At the r²SCAN level, a Ga atom (neighbours O at 1.81, 1.85 and 1.86 Å; H at 1.57 Å; nearest metal Zn at 3.10 Å; 1.57 Å from the defect) at an O vacancy holding two H (charge +1; as two H on metals; the missing O was bonded to 2 Ga and 2 Zn; nearest metals Ga at 2.0 Å, Zn at 2.0 Å, Zn at 2.3 Å, Ga at 2.4 Å and Ga at 3.3 Å) in amorphous Ga-Zn oxide (Ga:Zn = 5:1) (remark: a learned potential made the glass; this form is never the stable one in HSE06) shows a net s spin on the atom (in its PAW sphere) of 0.008 electrons, a net p spin on the atom (in its PAW sphere) of 0.016 electrons and a net d spin on the atom (in its PAW sphere) of 0.003 electrons.
According to HSE06 on r2SCAN geometries, an O atom (neighbours In at 2.13 Å (which has 4 O), In at 2.14 Å (5 O), In at 2.20 Å (6 O), In at 2.23 Å (6 O); 3.53 Å from the defect) at an O vacancy holding one H (charge 0; as H on metal; the missing O was bonded to 2 In and 1 Zn; nearest metals In at 2.0 Å, In at 2.0 Å, Zn at 3.0 Å, Zn at 3.3 Å and In at 3.7 Å) in amorphous In-Zn-O with In:Zn = 2:1 (remark: a learned potential made the glass; it may ionize in a larger cell; this form is never the stable one in HSE06) has a net s spin on the atom (in its PAW sphere) of 0.005 electrons and a net p spin on the atom (in its PAW sphere) of 0.052 electrons.